{"formula": "amorphous C-B (5 at.% B, balance C, mass density 3.021 g cm⁻³)", "xc": "r2SCAN+rVV10", "remark": "a learned potential made the glass", "Young's modulus [GPa]": 662, "mean coordination": 3.71, "mean bond length [Å]": 1.539, "formation energy [eV/atom]": 0.600, "pressure [GPa]": 1.5}